Simulation summary

HSE06 with spin-orbit coupling where it matters, at 300 K predicts that ilmenite-type zinc metagermanate (No. 148) has a conduction-band DOS effective mass from HSE06 of 0.27 m0.
r2SCAN gives Pt1 Rb2 Sb1 (No. 63) a second-highest principal plasma energy divided by the highest of 0.33, a solar absorptivity of a planar surface of 72 %, a light transmittance τv of a layer of thickness 10 nm under daylight illumination of 57 %, a localized surface plasmon resonance quality factor −ε1/ε2 at 633 nm of 0.00, a reflectivity at 633 nm of 22 % and a polarization-dependent reflectance difference (633 nm) of 15 points.